Calculated properties

HgSnBr6, 2D sheet by LDA+U => electron affinity (EA) 5.1 eV